Crystal & Symmetry & System & Functional & Remark & Result & lab value \\
\hline
hcp Ru(0001) / 3 atomic planes of O-terminated rutile RuO2(100) / hcp Ru(0001) junction & - & from bottom to top, 12:5:12 cell coincidence, strain no more than 3%, close-packed rows aligned & r2SCAN + Landauer transport & this method missed its lab check on sharp joins of pure metals; an idealized interface; a layer is distorted or partly rebuilt; may not be converged; a lower structure may exist & Sharvin-corrected specific resistance 1.06 fΩ m²; average reflection probability R 64.5 %; ballistic Landauer conductance per unit area 0.6086 ×10¹⁵ S/m² & - \\
NiSi & Pnma & dissolved Li, rich limits set by the pure elements or spontaneous vacancies, ignoring other compounds & RPBE on r2SCAN geometries & the same calculation in r2SCAN missed its lab check & Ni-rich equilibrium activation enthalpy of diffusion via V_Si, with its most stable site as the zero of energy 1.78 eV; Q (V_Si mechanism, equilibrium, Si-rich, from the most stable site) 2.71 eV & - \\
a-HfO$_{2}$ (6.7 OH/nm²) & - & tetrakis(tert-butoxo)hafnium adsorbed on a full inhibitor layer of aniline (bound by aniline + OH* → C6H6N* + H2O; 4.2 per nm²), 1.19 nm² periodic slab model & r2SCAN+rVV10 & crowded by its periodic images; one patch of a glass that a learned potential made & shortest distance from the molecule's Hf to an inhibitor's H 3.35 Å; elevation of the precursor's Hf above the highest non-hydrogen atom of the undisturbed layer 1.7 Å; net Bader charge of the adsorbed molecule 0.00 e & - \\
RuAl (ruthenium aluminide) & Pm$\bar{3}$m, cubic & Ru occupying the Al site at the (110) glide plane, sheared to the top of the [001] slip barrier, & r²SCAN & not checked against measurements; the reference site may not be converged; this method probably overstates the magnetism; the straight path's top, though a path that relaxes sideways is lower & ΔE$_{seg}$ (site adjacent to the fault plane, nearest position, negative = segregation favored) 0.943 eV; segregation energy at the lowest-energy site near the fault (negative = bound) 0.015 eV & - \\
clean α-Al$_{2}$O$_{3}$(0001) surface & - & surface O atom (bonded to 3 Al, and to P of the adsorbate; level with the adsorbate-free surface's top heavy atom; one of 3 alike) beside reacted PCl3 (split into P (on O) and 3 × Cl (on Al)), surface coverage 0.73 nm⁻² & r2SCAN on r2SCAN+rVV10 geometries & other products may be lower & net Bader charge of the oxygen atom in the ground state -1.63 e; Bader charge on O in the core-hole state, including the charge of the hole -0.97 e & - \\
bare TiN(100) & - & C atom (bonded to H and 2 C; one of 4 alike) of intact adsorbed benzotriazole, coverage 0.86 per nm² & r2SCAN ΔSCF on r2SCAN+rVV10 geometries & not checked against measurements & core-level C 1s binding-energy shift (relative to C bonded to H and 2 C in gaseous benzotriazole, 1.38 and 1.40 Å from its heavy neighbours, after adding the adsorbate-free surface's work function) -3.32 eV; initial-state part of the C 1s shift (relative to C bonded to H and 2 C in gaseous benzotriazole, 1.38 and 1.40 Å from its heavy neighbours, after adding the adsorbate-free surface's work function) -0.35 eV; final-state (screening) part of the C 1s shift (relative to C bonded to H and 2 C in gaseous benzotriazole, 1.38 and 1.40 Å from its heavy neighbours, after adding the adsorbate-free surface's work function) -2.97 eV & - \\
slab model of the monoclinic ZrO$_{2}$ (100) surface (P21/c, free-standing, 6 cation layers) & - & 1 NH$_{3}$ adsorbed on each surface per 28 Å² cell & r2SCAN+rVV10 & not checked against measurements & mean bond length in cation plane 1 from each surface, averaged over both sides 2.117 Å; mean bond length in cation plane 2 from each surface, averaged over both sides 2.141 Å; mean bond length in cation plane 3 from each surface, averaged over both sides 2.143 Å & - \\
Co solute at the Ir Σ5(210)[001] STGB (fcc) & - & substituted for Ir, areal solute concentration 6.05 atoms/nm² & PBEsol + Landauer transport & the same calculation in r2SCAN missed its lab check on pure metals' clean boundaries; the functionals differ widely on the added resistance; what a magnetic solute adds depends strongly on the functional; may not be converged & Δγ$_{GB}$ (specific resistance change from the clean GB) 0.186 fΩ m²; Sharvin-corrected specific resistance 0.634 fΩ m²; average reflection probability R 56.7 %; ballistic Landauer conductance per unit area 0.8944 ×10¹⁵ S/m² & - \\
a-Ga-Zn-O (cation ratio Ga:Zn = 1:2) & - & Zn atom (bonded to 5 O at 2.07 to 2.39 Å), no defects, quench #1 & r2SCAN with semicore states & such values missed their lab check; a learned potential made the glass & ⁶⁷Zn C_Q 21.1 MHz & - \\
the reaction Ta(CH3CH(CH2)CH3)Br4* → TaBr4* + CH3CH(CH2)CH3* on Al-terminated Al3Ta(110) & - & - & harmonic transition-state theory on optB88-vdW//rev-vdW-DF2 & the same calculation in rev-vdW-DF2 missed its lab check on barriers; the barrier may be too low, as DFT didn't follow the whole path & log10(k$_{f}$/s⁻¹) at 200 °C 11.6; log10(k$_{f}$/s⁻¹) at 300 °C 11.8; log10(k$_{f}$/s⁻¹) at 400 °C 11.9; log10 of the reverse rate coefficient in s⁻¹ per surface site at 300 °C, for unit coverages of the reacting species 0.4 & - \\
an O vacancy in amorphous In-Ga oxide (In:Ga = 2:1) & - & 180-atom sample no. 6 & r²SCAN & a learned potential made the glass; not checked against measurements; corrected for the glass's own relaxation & percolation barrier for migration, referenced to the deepest site, charge +2 1.70 eV & - \\
Hf$_{0.5}$Zr$_{0.5}$O$_{2}$ in the polar orthorhombic Pca2_1 phase & - & (011) film, in-plane biaxial strain -2%, a single quasi-random Hf$_{16}$Zr$_{16}$O$_{64}$ configuration & r2SCAN+rVV10 & not checked against measurements & a-axis length 5.145 Å; unit-cell dimension along the b axis 5.047 Å; lattice constant c 5.054 Å & - \\
TiI4(ads) → TiI3(ads) + I(ads) on C54-TiSi2(131) (Si/Ti termination, a < b < c) & - & - & rev-vdW-DF2 & this method missed its lab check; the saddle has no imaginary mode on a rigid slab; it probably has a faster way to split & energy barrier for the surface reaction from the adsorbed initial state 0.04 eV; TS energy vs. gas-phase reactant -4.02 eV & - \\
amorphous InGaZnO_x (In/Ga/Zn molar ratio 3/1/1) & - & In atom (bonded to 5 O; 2.92 Å from the defect) at interstitial H (charge -1; as a hydroxyl; nearest metals In at 2.7 Å, In at 2.8 Å, In at 2.9 Å, In at 3.0 Å and Zn at 3.1 Å) & HSE06 on r2SCAN geometries & such values missed their lab check, which had only other elements; a learned potential made the glass; metals trap two of the electrons, and in HSE06 such forms are almost never as stable as charge +1; includes a lasting rearrangement of the glass; the sign means little, as η is near 1 & ¹¹⁵In nuclear quadrupole coupling constant (C_Q) 202 MHz & - \\
triply charged cation [Ru(NH$_{3}$)$_{5}$(H$_{2}$O)]³⁺ in water & - & octahedrally coordinated, doublet spin state & B3LYP-D4/C-PCM with no outer waters & - & highest harmonic vibrational frequency 3797 cm⁻¹ & - \\
low-cristobalite SiO$_{2}$ (101) facet terminated by single silanols at 4.9/nm² & - & C atom (in C12H31MoN4; bonded to 3 H and C; C-C 1.54 Å; one of 3 alike) of the adsorbed product of the step O-H* + Mo(NtBu)2(NMe2)2 → O-Mo(NtBu)(NHtBu)(NMe2)2*, surface coverage 0.61 nm⁻² & HSE06 ΔSCF on r2SCAN+rVV10 geometries & not checked against measurements; the product may have lower forms & core-level C 1s binding-energy shift (relative to C bonded to 3 H and C in gaseous Mo(NtBu)2(NMe2)2) 0.92 eV & - \\
Co (cobalt) & Fm$\bar{3}$m, cubic & spin-polarized, FM order & PBEsol on rescaled RPBE geometries & - & magnetic moment per atom 1.60 μ_B/atom & saturation moment per atom = 1.7 μB (fcc, bulk phase value) \\
amorphous InGaZnO4 of low density (4.75 g/cm³) & - & O atom (bonded to 3 In; 3.43 Å from the defect) at interstitial H (charge -1; as H on metal; nearest metals In at 1.8 Å, Ga at 3.0 Å, Ga at 3.0 Å, In at 3.0 Å and Zn at 3.1 Å) & r²SCAN & such values missed their lab check; a learned potential made the glass; usually not the lowest form at this charge & C_Q(¹⁷O) 5.01 MHz; asymmetry parameter η of the electric field gradient tensor 0.54 & - \\
amorphous InGaZnO_x (In/Ga/Zn molar ratio 5/1/6) & - & O atom (bonded to 2 In and 2 Zn; 3.82 Å from the defect) at an O vacancy holding one H (charge +1; as H on metal; the missing O was bonded to 1 In, 1 Ga and 1 Zn; nearest metals Ga at 1.8 Å, In at 2.0 Å, Zn at 2.8 Å, In at 3.4 Å and Zn at 3.7 Å) & r²SCAN & such values missed their lab check; a learned potential made the glass & C_Q(¹⁷O) 4.96 MHz; asymmetry parameter η of the electric field gradient tensor 0.40 & - \\
elementary step SiHCH$_{3}$* + * → CH$_{3}$* + SiH* on Si-terminated TaSi$_{2}$(10$\bar{1}$2) & - & - & rev-vdW-DF2 & not checked against measurements; the surface itself rearranges & Δ$_{r}$E for separately adsorbed species 0.10 eV & - \\
[Si(C$_{2}$H$_{3}$O$_{2}$)(OH)$_{3}$] in aqueous solution & - & tetrahedral, singlet, ligand bound by 1 carboxyl O; ligand, in any protonation state: acetate & B3LYP-D4/C-PCM with no outer waters & - & d(O–H) of the most positively charged hydrogen 0.969 Å; E$_{ZPE}$ 245.2 kJ mol⁻¹; silicon coordination number (CN) 4 & - \\
gas-phase silylation Ni(CH2CHCH2)Cp + Si2H6 → Ni(SiH3)Cp + SiH3CH2CHCH2 & - & - & r2SCAN-D4//ωB97X-D3(BJ) & not checked against measurements; the saddle lies below the separated products & activation enthalpy at 298 K relative to the separated reactants on the triplet surface 89.3 kJ mol⁻¹ & - \\
ZrSi$_{2}$ (zirconium disilicide) & Cmcm, orthorhombic & Si-on-Zr antisite & RPBE + defect scattering theory & not checked against measurements & Δρ$_{0}$,avg/c in the dilute limit 18.7 μΩ cm per at.% & - \\
Mo(NH2)I2 adsorbed on Mo/N-terminated β-Mo2N(001) & - & - & optB88-vdW//rev-vdW-DF2 & the same calculation in rev-vdW-DF2 missed its lab check; the program warned about an electronic state & reaction energy to form it from solid molybdenum and gaseous HI, NH$_{3}$ and H$_{2}$ -4.73 eV & - \\
adsorbate-free Mo(110) & - & surface Mo atom (bonded to 10 Mo, and to C of the adsorbate; level with the adsorbate-free surface's top heavy atom) beside intact adsorbed CO, surface coverage 0.89 nm⁻² & r2SCAN on r2SCAN+rVV10 geometries & - & net Bader charge of the molybdenum atom in the ground state 0.32 e; Bader charge on Mo in the core-hole state, including the charge of the hole -0.15 e & - \\
PtSi & Pnma & (111) surface, outer planes as cut: Si/Pt/Pt/Si at depths of 0.0/0.8/1.1/1.9 Å, axes: 5.7 × 3.6 × 6.0 Å & rev-vdW-DF2 & not checked against measurements; the surface reconstructs far from this termination & surface energy per unit area 1.55 J m⁻² & - \\
silicon-I & - & substitutional Mn dopant, M$_{tot}$ = 4 μ_B at q = -1, M$_{tot}$ = 5 μ_B at q = -2 & HISS + one-dimensional multiphonon theory with HSE06 coupling & such values missed their lab check badly, and real capture can be far faster & electron capture cross-section σ$_{n}$ at 300 K via direct multiphonon emission, defect charge q = -1 before capture 3.1e-18 cm² & - \\
N/Mo$_{5}$Si$_{3}$(110) adlayer system with atomic N on the Si termination & - & periodic surface cell of 1.01 square nanometres & optB88-vdW//rev-vdW-DF2 & not checked against measurements; the surface itself rearranges; lies above a mixture of thinner and denser layers in rev-vdW-DF2 & mean formation energy per adsorbate at 9.9 per nm², against N$_{2}$(g) -0.56 eV; mean formation energy per adsorbate at 11.9 per nm², against N$_{2}$(g) -0.71 eV; mean formation energy per adsorbate at 13.9 per nm², against N$_{2}$(g) -0.78 eV; mean formation energy per adsorbate at 16.9 per nm², against N$_{2}$(g) -0.68 eV & - \\
adsorbed CH$_{2}$CCHC on Ru(0001) with preadsorbed O at 9.8 atoms/nm² & - & periodic surface cell of 1.02 square nanometres & rev-vdW-DF2 & the layer rearranges into a higher form than its reference, and a lower one may exist & shortest interfacial C–Ru bond, adsorbate C to surface Ru 1.99 Å; longest C-C bond length in the adsorbate 1.45 Å; maximum C-H bond length within the adsorbate 1.10 Å & - \\
the gas-phase insertion InCl3 + SiF2 → In(SiClF2)Cl2 & - & - & r2SCAN-D4//ωB97X-D3(BJ) & - & heat of reaction ΔH at 298 K -177.1 kJ mol⁻¹ & - \\
SiO2 on 4H-SiC(1-100) & - & mean line of the regular Si atoms inside the amorphous SiO2 in a stack & r2SCAN ΔSCF on HSE06 geometries & one small model of the interface; includes this model's interface dipole & binding-energy separation between the Si 2p core level and the 4H-SiC VBM (calibrated with one measured line) 102.28 eV & - \\
the fcc Cu(111) / Ir2Si-terminated MnP-type IrSi(101) junction & - & listed from the bottom up, matched at 10:2 surface cells, strained by up to 2.2%, each crystal's close-packed rows turned from the last one's by 7° & r²SCAN & this method missed its lab check; an idealized interface & work of adhesion between the lower Cu and the upper IrSi 2.92 J m⁻² & - \\